First-principles data

According to r2SCAN+rVV10, a surface Al atom (bonded to 6 Ni and 4 Al, and to Cl of the adsorbate; 0.1 Å above the adsorbate-free surface's top heavy atom; one of 2 alike) beside intact adsorbed BCl3 on clean (110) surface of NiAl (1.08 nm⁻² coverage) has an Al-Ni bond length (min) of 2.49 angstrom, a max. Al-Ni bond distance of 2.63 angstrom, a lower end of the Al–Al bond-length range of 2.89 angstrom, a largest bond length d(Al–Al) of 3.01 angstrom and an Al(surface)-Cl(adsorbate) bond distance of 2.38 angstrom.